## Pd2Si in P-62m, Cd migration by the vacancy mechanism, on Pd's site, paired with a vacancy of Pd
r²SCAN results
Bader charge of Cd (in the lowest state): 0.51 e
magnetic moment of Cd (in the lowest state): 0 μB
relaxation volume (in the lowest state): 4.2 Å³
shortest Cd-Pd distance (in the lowest state): 2.73 Å
shortest Cd-Si distance (in the lowest state): 2.78 Å

## zinc-blende SiGe in F-43m, P on Ge's site next to a vacancy of Si, an ordered alloy, net spin 2 μB at charge -1 and 1 μB at charge -2
r²SCAN results
remark: the spin is unsure; this method missed its lab check
transition level above valence band (-1/-2): 0.65 eV
transition level below conduction band (-1/-2): 0.12 eV